Calculated properties

formula	space group	theory	remark	result
yttrium indium sulfide (YInS2)	R-3m, no. 166	HSE	-	mean electron mass 0.91 m_e
CdI2-type HfSe2	-	HSE06+D3	without LO-TO splitting	top optical phonon 228 cm-1